Calculated properties

compound  space group  case  method  remark  result
CoNi3Si8  No. 221  neutral antisite Si on the Ni sublattice, 24-atom cell  PW91  -  mean density of states in a window of roughly ±0.4 eV centred on E_F 0.279 states/eV per atom
NbW2CN2  No. 5  neutral W-site vacancy, 24-atom cell  GGA-PBEsol  -  mean density of states in a window of roughly ±0.4 eV centred on E_F 0.250 states/eV per atom
AgPAsI  No. 25  substitutional Si on the As site, 1 in 8  r2SCAN+rVV10  -  mean density of states in a window of roughly ±0.4 eV centred on E_F 0.315 states/eV per atom
LaB4C2  No. 38  substitutional Cl on the C site, 1 in 8  GGA-PBE  -  mean density of states in a window of roughly ±0.4 eV centred on E_F 0.129 states/eV per atom
CrWMoO9  No. 10  -  GGA-PBEsol  -  mean density of states in a window of roughly ±0.4 eV centred on E_F 0.239 states/eV per atom
CoNi3O4  Cmmm  Ga substituting for Co, 1 in 4  r2SCAN meta-GGA  -  mean density of states in a window of roughly ±0.4 eV centred on E_F 0.265 states/eV per atom; electron spin polarization in an energy window around E_F -99.78 %; total spin moment per cell 32 μB; largest atomic spin magnetic moment 2.442 μB
ZrTiN  No. 31  neutral antisite Ti on the Zr sublattice, 24-atom cell  DFT-LDA  -  mean density of states in a window of roughly ±0.4 eV centred on E_F 0.569 states/eV per atom
Cd2Al5  No. 139  -  revPBE+D3(BJ)  -  mean density of states in a window of roughly ±0.4 eV centred on E_F 0.373 states/eV per atom
face-centered cubic Cd  -  -  vdW-DF-C09  doubtful  mean density of states in a window of roughly ±0.4 eV centred on E_F 0.366 states/eV per atom
HgReO3  No. 221  -  GGA-PBEsol  -  mean density of states in a window of roughly ±0.4 eV centred on E_F 0.527 states/eV per atom
Si5C4Ge  No. 8  -  DFT-LDA  -  mean density of states in a window of roughly ±0.4 eV centred on E_F 0.100 states/eV per atom
GaAlNAs  No. 156  substitutional Se on the As site, 1 in 9  GGA-PBE  -  mean density of states in a window of roughly ±0.4 eV centred on E_F 0.115 states/eV per atom
SrIn2  No. 63  substitutional K on the Sr site, 1 in 8  GGA-PBE  -  mean density of states in a window of roughly ±0.4 eV centred on E_F 0.219 states/eV per atom
rock-salt ZrC  Fm-3m  -  PBE+rVV10L  -  mean density of states in a window of roughly ±0.4 eV centred on E_F 0.159 states/eV per atom
ZrTiSi4  No. 38  neutral Si-site vacancy (site 4 of 4), 30-atom cell  GGA-PBEsol  -  mean density of states in a window of roughly ±0.4 eV centred on E_F 0.302 states/eV per atom
Be2Si2As3P  No. 6  -  rVV10  -  mean density of states in a window of roughly ±0.4 eV centred on E_F 0.076 states/eV per atom
Ba3HfNb2O9  No. 123  neutral Ba-site vacancy (site 2 of 2), 30-atom cell  GGA-PBEsol  doubtful: the average over energy may be far from the value at the Fermi level itself, and can even change the other way  mean density of states in a window of roughly ±0.4 eV centred on E_F 0.166 states/eV per atom
GeSn7  P-43m  -  GGA-PBE  -  mean density of states in a window of roughly ±0.4 eV centred on E_F 0.115 states/eV per atom
Mg2Cu  No. 70  -  r2SCAN meta-GGA  -  mean density of states in a window of roughly ±0.4 eV centred on E_F 0.310 states/eV per atom
HfZrN2  No. 164  neutral Hf-site vacancy, 32-atom cell  WC  -  mean density of states in a window of roughly ±0.4 eV centred on E_F 0.271 states/eV per atom
NbSi2  P3112  V substituting for Nb, 1 in 9  GGA-PBE  -  mean density of states in a window of roughly ±0.4 eV centred on E_F 0.340 states/eV per atom
Hf3Nb5N8  Pmm2  -  GGA-PBE  -  mean density of states in a window of roughly ±0.4 eV centred on E_F 0.306 states/eV per atom
Nb3AlCN3  Pmm2  P substituting for C, 1 in 4  optB88-vdW  -  mean density of states in a window of roughly ±0.4 eV centred on E_F 0.347 states/eV per atom
TaVN2  No. 174  -  GGA-PBE  -  mean density of states in a window of roughly ±0.4 eV centred on E_F 0.242 states/eV per atom